DFT results

[DD-PBE0 on HSE06 geometries] wurtzite aluminum nitride (P6_3mc), complex of O substituting for N and O substituting for N (O_N–O_N), charge +1, spin 1/2, about Cs symmetry, nucleus: N with 4 Al at 1.88 to 1.89 Å, 1.88 Å from the atom with the most spin (remark: this charge is never the stable one): isotropic ¹⁴N hyperfine coupling a = 27.2 MHz, axial ¹⁴N hyperfine coupling b (A∥ = a + 2b) = 1.89 MHz, quadrupole coupling eQVzz/h of ¹⁴N = -0.38 MHz, net spin on the atom (in its Voronoi cell) = 0.050 electrons